formula  space group  functional  calculated band gap [eV]  experiment
scandium sesquisulfide (Sc2S3)  Pnma, No. 62  DFT-HSE06  1.14  Sc2S3 (Fddd): band gap 2.8 eV
lutetium tellurate (Lu2TeO6)  P312, No. 149  DFT-HSE06  4.59  -
SrBeO2  I-42d, No. 122  DFT-PBE  4.73  -
α-manganese(II) selenide  -  DFT-r2SCAN  1.51  band gap 2.5 eV (NaCl type)
AgCd2ScTe4  R3m, No. 160  DFT-HSE06  1.29  -
Fe3Be2Ge  P-3m1  DFT-r2SCAN  0.00  -
La5OsS3Cl  R3m, No. 160  DFT-r2SCAN  0.00  -
brucite magnesium dihydroxide  P-3m1, No. 164  GW (G0W0@r2SCAN)  8.40  -
CoMoTeO6  P2_12_12, No. 18  r2SCAN+rVV10  1.67  -
CrBe3  Pm-3m, No. 221  DFT-r2SCAN  0.00  -
Ta2CSe2  P3m1, No. 156  r2SCAN+rVV10  0.00  -
rubidium hexafluorotantalate (RbTaF6)  R-3, No. 148  an optimally tuned hybrid with spin-orbit coupling  11.58  -